Simulation summary

With HSE06, we obtain for a substitutional Ge impurity at the Ga site in tetragonal KGaPo2 (No. 140) (1 in 8) a maximum site-projected spin moment of 0.065 μ_B. Calculations on a neutral P antisite on the As site in orthorhombic Rb2AsP2 (No. 69) (50-atom cell) with PBEsol yield a theoretical largest gap near E_F of 0.545 eV and a theoretical ε(lowest unoccupied) − ε(highest occupied) of 0.545 eV. With HSE06, we obtain for the (100) surface of Ni5Ge (C2/m) (7.4 Å film) (remark: doubtful: the run may have ended in a false, metastable or unconverged electronic or spin state) an average DOS within approximately ±0.2 eV of the Fermi level of 0.305 states/eV per atom, a spin polarisation near the Fermi level of -14.70 % and a maximum site-projected spin moment of 0.900 μ_B. Calculations on PtNi3GeSi3 (R3) with rev-vdW-DF2 (remark: doubtful: the average over energy may be far from the value at the Fermi level itself, and can even change the other way) yield an average DOS within approximately ±0.4 eV of the Fermi level of 0.405 states/eV per atom.